{"formula": "Si: the Si(001) surface with 3 O and 2 Si added, structure e4b4a0", "xc": "PBEsol", "energy relative to the starting structure [eV]": -0.46}